Simulation summary

formula  space group  case  theory  remark  result
InAuAs2  C2/m  neutral In-on-As antisite, 36-atom cell  r2SCAN  -  mean density of states in a window of roughly ±0.4 eV centred on EF 0.244 states/eV per atom
Hf2Ga2Al  Fdd2  (100)-oriented surface, 4.7 Å thin film  BLYP  -  workfunction 3.53 eV
W5Mo4  -  (100) film, about 9 Å thick, with Ru for the outermost W  HSE06  -  workfunction 3.92 eV
La4AlSn3  Pmm2  -  r2SCAN  -  lattice parameter a 4.416 Å; b-axis lattice constant 4.817 Å; lattice parameter c 11.95 Å
Co6GaAl5  Cmmm  (010)-oriented surface, 12.0 Å thin film  HSE06  -  theoretical band gap 0.00 eV
Al6P2As3Sb  P3m1  Ge substituting for As (site 3 of 3), 1 in 9  HSE06  -  energy of substitution 2.04 eV
BaFeRhAs2  I-4m2  (100)-oriented surface, 4.0 Å thin film  PBEsol+SOC  -  workfunction 4.38 eV
uranic oxide  P212121  (100)-oriented surface, 13.0 Å thin film  PBEsol+U  -  electron affinity 4.38 eV
Ba2MgBi2  Ibam  -  r2SCAN  -  ΔEf -1.03 eV atom⁻¹
CuAl7  P1  neutral Al-site vacancy (next to 10 Al and 2 Cu), 32-atom supercell, Al-rich conditions  TM  doubtful: it includes the strain energy of another functional's geometry  energy of formation 1.09 eV
La3PSe2  C2/m  -  r²SCAN+SOC  -  theoretical band gap 0.00 eV
mercury chromite  I41/amd  neutral H interstitial, 28-atom supercell, referenced to the pure elements  PBEsol  -  energy of formation 1.13 eV
NaO2Cl  C2/c  -  HSE06  -  theoretical widest gap in the density of states around EF 4.415 eV; theoretical gap between the highest occupied and lowest unoccupied levels 4.415 eV
Pd4Au5  I4/mmm  (100)-oriented surface, 8.5 Å thin film  HISS  doubtful: it includes the strain energy of another functional's geometry  surface energy 1.44 J m-2
FeMnAl2  P4/mmm  neutral antisite Al on the Mn sublattice, 32-atom supercell  PBEsol  -  mean density of states in a window of roughly ±0.4 eV centred on EF 0.839 states/eV per atom; electron spin polarization in an energy window around EF -33.45 %; net spin magnetisation per cell 15.47 μB; largest on-site spin moment 2.387 μB
SnPtSe4  C2/m  2D sheet, 1 ML  r²SCAN+rVV10  -  directionally averaged hole effective mass (harmonic mean) 0.415 mₑ
VZn5Pt3  Imm2  -  HSE06  -  magnetic moment 0.28 μB per atom
SrCa2O3  P-3m1  -  MACE-MPA-0+D3(BJ) (machine-learned potential)  -  c44 75.01 GPa; polycrystalline Poisson's ratio ν (Hill average) 0.222; polycrystalline longitudinal elastic wave velocity vl 7.101 km s⁻¹; polycrystalline shear wave velocity 4.247 km s⁻¹; Debye temperature derived from elastic moduli 569.7 K
NaAsS2  C2/c  (001) surface, 13.7 Å film  LDA  -  valence band maximum below the vacuum level 5.32 eV
ZnGaAlSe3Te  P1  neutral Al-on-Zn antisite, 35-atom cell, from the pure elements  r²SCAN+D4+SOC  doubtful: it includes the strain energy of another functional's geometry  energy of formation 1.23 eV
In2SbBi  I-42d  (110) surface, 7.0 Å film  r2SCAN  -  valence band maximum below the vacuum level 4.55 eV
Ba2GaSn6  Fm-3m  Ge at the Ga position, 1 out of 4  PBEsol  -  energy of substitution 0.26 eV
Mo3GeSi5  Imm2  -  HSE06  -  theoretical band gap 0.00 eV
Co2Pt2Ni3  C2/m  (100)-oriented surface, 8.0 Å thin film  HSE12s  -  magnetic moment 1.19 μB per atom